Calculated properties

When a Ge dangling bond (backed by two Si and one Ge) with N in place of the Ge near the interface of SiO2 on relaxed Si0.25Ge0.75(001) (0.9 Å from interface 1 on the Si₀.₂₅Ge₀.₇₅ side) is calculated with DFT-r2SCAN (remark: one site in one model; one charge is only metastable; the same calculation in HSE06 missed its lab check), the (0/-1) charge transition level above the VBM of Si₀.₂₅Ge₀.₇₅ is 0.58 eV, the (0/-2) charge transition level above the VBM of Si₀.₂₅Ge₀.₇₅ is 0.58 eV and the (-1/-2) charge transition level above the VBM of Si₀.₂₅Ge₀.₇₅ is 0.58 eV. When Cd diffusion by exchange with a vacancy in AlIr [Pm3̄m, no. 221] (occupying the Al lattice site, associated with a missing Al atom) is calculated with RPBE on r2SCAN geometries (remark: not checked against measurements), the impurity–vacancy binding energy (positive if attractive) is -0.10 eV. We ran PBE0-D3(BJ)//ωB97X-D3(BJ) on the gas-phase protolysis Mo(CH2CHCH2)Cp(CO)2 + HBr → MoCpBr(CO)2 + CH3CHCH2 (remark: the same calculation in ωB97M-V missed its lab check on transition metals' reaction enthalpies) and found that its enthalpy change of the reaction at 298 K is 10.8 kJ/mol. We ran rev-vdW-DF2 on the reaction CH3C(CH2)CH2* → tmm* + H* on Al/Ru-terminated RuAl(110) (tmm: trimethylenemethane) (remark: not checked against measurements) and found that its reaction energy at infinite separation of the adsorbed species is -0.12 eV. We ran r2SCAN molecular dynamics on a recoiling N atom in GaN [P63mc] (wurtzite structure, bonded to 4 Ga, 192-atom cell at 0 K, kicked about 3° off the line of one of its bonds, away from that neighbour, 68° from pointing at a bonded neighbour, 107° from the c axis, on a line that passes 1.4 Å from the N atom 4.3 Å ahead, one trajectory after a recoil of 17.2 eV) and found that its potential energy relative to the perfect crystal at 2.92 fs is 1.18 eV, its potential energy relative to the perfect crystal at 3.66 fs is 1.65 eV, its potential energy relative to the perfect crystal at 5.14 fs is 2.60 eV, its potential energy relative to the perfect crystal at 8.24 fs is 4.73 eV, its potential energy relative to the perfect crystal at 11.57 fs is 7.54 eV and its potential energy relative to the perfect crystal at 17.44 fs is 10.49 eV. When a Si vacancy near the interface of nitrided SiO2 on the polar faces of 4H-SiC (6.4 Å into the 4H-SiC from interface 2, the C face, (000-1), of 4H-SiC against nitrided SiO2, at a site bonded to 4 C) is calculated with TASK (remark: one site in one model; the defect moves or rebonds away from this site; the same calculation in HSE06 missed its lab check), the defect level (+2/+1) above EV of 4H-SiC is 1.06 eV, the defect level (+1/0) above EV of 4H-SiC is 1.87 eV and the defect level (0/-1) above EV of 4H-SiC is 0.92 eV. We ran RPBE on ZrO₂ [Pca2₁, no. 29] (polar orthorhombic structure with a > c > b, pulled along [100], all other stress components relaxed to zero) (remark: not checked against measurements; the functionals may not fail in the same way; the crystal gives way abruptly) and found that its engineering tensile strain at peak stress is 2.1 %. We ran r2SCAN on HSE06 geometries on Mn on Hf's site in HfZrO4 [Pc] (polar orthorhombic phase, Hf and Zr in alternate (001) planes, charge +1, spin 2, about C1 symmetry, nucleus: O with 1 Mn at 1.90 Å, 1 Hf at 2.10 Å and 1 Zr at 2.26 Å, 1.9 Å from the atom with the most spin) (remark: a state with opposed spins is lower; the ground state is unsure) and found that its e²qQ/h for ¹⁷O is -3.25 MHz and its Voronoi spin population of the atom is 0.208 electrons. We ran HSE06 on r2SCAN geometries on an O atom (bonded to 3 In; 2.81 Å from the defect) at interstitial H (charge +1; as a hydroxyl; nearest metals Ga at 2.5 Å, In at 2.7 Å, In at 2.7 Å, Ga at 2.8 Å and In at 3.1 Å) in amorphous indium-gallium oxide (1:1 In:Ga) (remark: such values missed their lab check; a learned potential made the glass) and found that its electric quadrupole coupling constant C_Q of the O-17 nucleus is 5.68 MHz. We ran B3LYP-D4/C-PCM on the first transition state in the aqueous cleavage of the Si-N bond of Si(NH2)(OH)2-NHSiH3 (a cluster model of silicon nitride) by F⁻ with NH4⁺ (3 further explicit waters, etchant at 1 mol/L, its parts already together, associative path; at this point: Si-F forms) and found that its Si(central)–N(leaving) bond length is 1.720 Å, its modulus of the imaginary frequency ωi is 124 cm-1, its Si-F distance (forming bond) is 2.312 Å and its angle between the incoming and leaving groups at the reaction center is 79 degrees. When the La-Si pair (La_Hf–Si_Hf) in baddeleyite-type HfO₂ (charge -1, atom: O with 1 Si at 1.67 Å, 1 Hf at 2.13 Å and 1 La at 2.38 Å, 1.7 Å from the defect) is calculated with r2SCAN ΔSCF (remark: such values missed their lab check), the O 1s XPS chemical shift vs. the equivalent site in the defect-free crystal is 0.48 eV, the O 1s XPS chemical shift vs. the mean of all oxygen sites in the defect-free crystal is 0.23 eV, the initial-state term of ΔEB(O 1s) (defective minus perfect crystal, same site) is 0.19 eV and the final-state term of the O 1s CLS (referenced to the equivalent site in the defect-free bulk) is 0.29 eV. We ran r2SCAN-D4//ωB97X-D3(BJ) on gaseous YCl3(PMe3) (name: trichloro(trimethylphosphine)yttrium) (remark: not checked against measurements) and found that its first vertical ionization energy is 9.48 eV, its adiabatic ionization potential is 8.37 eV, its adiabatic electron affinity (AEA) is 0.68 eV and its vertical electron detachment energy of the anion is 1.22 eV. We ran DFT-PBEsol on the band of the symmetric Si-O stretch of O bonded to C and Si (mixed with the skeletal bend at Si bonded to C and three O; one mode per cell) at the reacting site after the step O-H* + Si(nPr)(OMe)3 → O-Si(nPr)(OMe)2* + MeOH on α-cristobalite SiO₂(101) surface with 4.9 single silanol groups per nm² (slab model with a cell area of 1.6 nm²) (remark: not checked against measurements; the product may have lower forms) and found that its IIR per cell (E ⊥ surface) is 18 km/mol. We ran r2SCAN+rVV10 on bare Ag(100) following oxygen adsorption, 18.1 × 10¹⁴ cm⁻² O added (in-plane supercell area: 1.33 nm2) (remark: a rebuilt layer, which a real surface needn't reach; from a provisional projection; the slab may be too thin) and found that its mean ICOHP in the starting surface of the silver–silver back bonds that remain intact, surface Ag subsequently bonded to 2 added O is -0.60 eV and its avg. ICOHP (Ag–Ag back bonds, intact), after modification, surface Ag bound to 2 added O is -0.31 eV. We ran ωB97X-D3(BJ) on the TS of the silylation MoF₅(g) + SiH₂Cl₂(g) → Mo(SiHCl₂)F₄(g) + HF(g) (reaction path with spin multiplicity 2) and found that its H-F distance (forming bond) is 1.21 Å and its Mayer bond index for the forming H-F bond is 0.37. We ran r2SCAN+rVV10 on r2SCAN geometries on one impact of a neutral 25 eV Ar atom on bare a-Al₂O₃ (incidence along the surface normal, lateral distance 0.83 Å to the O atom 1.5 Å below the top and 1.21 Å to the Al atom 1.9 Å below the top, slab temperature 0 K) (remark: not checked against measurements; one trajectory, not a mean; a learned potential made the glass) and found that its reaction energy for initial slab + free projectile → relaxed slab + outgoing species at rest is 1.29 eV.